DFT (PBEsol) predicts that WRu2Si (P4/mmm) has a theoretical VBM–CBM gap of 0.00 eV.

TM gives monoclinic GaZn2Rh(010) (P21/m) (8.3 Å film) a theoretical VBM–CBM gap of 0.00 eV.

DFT-LDA gives tetragonal Mn5Nb4Zr(110) (P4/mmm) (6.5 Å film) a mean density of states in a window of roughly ±0.2 eV centred on E_F of 1.125 states/eV per atom, a near-E_F spin polarization of -39.57 % and a maximum spin magnetic moment on a single atom of 1.695 μ_B.

MACE-MPA-0 (machine-learned potential) predicts that tetragonal Al3Rb2 (I4/mmm) has a mean atomic volume of 32.0 Å3/atom.

HSE06 hybrid DFT predicts that rhombohedral InHfSe2(11-20) (R3m) (7.2 Å film) has a mean density of states in a window of roughly ±0.2 eV centred on E_F of 0.347 states/eV per atom.

HSE06 hybrid DFT gives W substituting for Ta in TaNbMo2 (P4/mmm) (1 in 8) a mean density of states in a window of roughly ±0.4 eV centred on E_F of 0.551 states/eV per atom.

DFT (PBEsol) predicts that N substituting for O (site 8 of 8) in HfTiSi2O8 (Pm) (1 in 32) has a total magnetization of the cell of 1 μ_B and a maximum spin magnetic moment on a single atom of 0.585 μ_B.

PET-OMat-S (machine-learned potential) predicts that triclinic ordered CuMnGaSe2.5S0.5 (P1) (remark: not the ground state) has a VRH shear modulus G of 21.66 GPa, an E_VRH of 57.89 GPa, a highest phonon frequency at q = 0 for the cell used in the calculation of 321.7 1/cm, an E_mix (ref. CuMnGaS3 and CuMnGaSe3, both Cm) of -0.173 meV per atom, a Poisson's ratio (Voigt–Reuss–Hill average) of 0.336 and a longitudinal sound velocity v_l (polycrystalline) of 4.245 km s⁻¹.

r2SCAN meta-GGA predicts that tetragonal ZrHf2Mg(110) (P4mm) (10.9 Å film) has a ⟨d_NN⟩ of 3.043 Å, a geometric slab thickness excluding atomic radii of 8.843 Å and a shortest interatomic distance d_min of 2.968 Å.

HSE06 hybrid DFT predicts that a neutral Ga monovacancy (V_Ga) (12-fold site) in tetragonal Ga5RhSc (P4/mmm) (28-atom cell) has a mean density of states in a window of roughly ±0.4 eV centred on E_F of 0.272 states/eV per atom.

DFT (PBEsol) gives the (11-20) surface of ScVB4 (P6/mmm) (9.1 Å film) a theoretical VBM–CBM gap of 0.00 eV.

In experiments on bulk LaVO3 (Pnma), the optical gap is 1.0 eV (indirect absorption edge, approximate). DFT (PBEsol) predicts that the (100) surface of LaVO3 (Pnma) (11.0 Å film) (remark: not the ground state) has a theoretical VBM–CBM gap of 0.00 eV.

GAM gives tetragonal GaBa5(110) (P4/mmm) (11.7 Å film) a mean density of states in a window of roughly ±0.2 eV centred on E_F of 1.537 states/eV per atom.

SevenNet-l3i5+D3(BJ) (machine-learned potential) predicts that monoclinic AlLaSiO5 (C2/c) has a ΔH_f of -3.22 eV/atom.

r2SCAN meta-GGA gives substitutional B on the N site (B_N) (site 1 of 3) in trigonal WNb3CN3 (P3m1) (1 in 12) a substitution energy of 3.34 eV.

DFT (PBEsol) predicts that substitutional Ag on the Rh site (Ag_Rh) in orthorhombic PtRh2Zr5 (Fmmm) (1 in 8) has a substitution energy of 1.68 eV.

Experimentally, ZrB2 (P6/mmm) has a work function of 3.69 eV (extrapolated to 0 K from linear high-temperature dependence). r2SCAN+SOC predicts that AlB2-type zirconium boride(10-11) (P6/mmm) (10.8 Å film) has a workfunction of 4.09 eV.

r2SCAN meta-GGA gives hexagonal Co3Ti4 (P63/m) a mean density of states in a window of roughly ±0.4 eV centred on E_F of 0.627 states/eV per atom.

r2SCAN meta-GGA gives orthorhombic Cr4Lu3LaC2Si4 (Amm2) a mean nearest-neighbour distance of Lu of 2.338 Å.

DFT-LDA gives substitutional Sr on the Ta site (Sr_Ta) in trigonal tantalum heminitride (P-31m) (1 in 18) (remark: doubtful: it includes the strain energy of another functional's geometry) a substitution energy of 3.33 eV.

HSE06 hybrid DFT gives substitutional Pb on the Si site (Pb_Si) (site 2 of 2) in tetragonal Mn4ZrCaSi4 (P4/mmm) (1 in 16) (remark: doubtful: the average over energy may be far from the value at the Fermi level itself, and can even change the other way) a near-E_F spin polarization of -25.11 %.

When SnAg2Se3 (cubic) is measured, the density is 7.05 g/cm³ (synthesized at 6.5 GPa and 1000 C, X-ray density). HSE06 hybrid DFT gives orthorhombic SnAg2Se3 (Cmc21) a lattice constant a of 12.87 Å, a unit cell dimension b of 7.488 Å, a lattice parameter c of 7.026 Å, a volumetric mass density of 5.604 g cm⁻³, a ⟨d_NN⟩ of 2.566 Å and a shortest interatomic distance d_min of 2.499 Å.

DFT (PBEsol) gives orthorhombic ordered In0.75Ga0.25As0.5Sb0.375P0.125 (Fmm2) an E_mix (ref. In3GaAs2Sb2 and In3GaAs2P2, both Pmm2) of 3.205 meV per atom.

DFT (PBEsol) predicts that rhombohedral Co3Ge2(10-11) (R-3m) (12.5 Å film) has a surface formation energy of 1.79 J m⁻².